DFT results

Formula, Space group, Functional, Result
Cu2IBr, P4/nmm, r²SCAN+D4, density 5.76 g/cm³; energy above competing phases 50 meV/atom
sodium orthoplumbate (Na4PbO4), P-1, r2SCAN meta-GGA, density 4.34 g/cm³; energy above competing phases 22 meV/atom; cohesive energy 3.49 eV/atom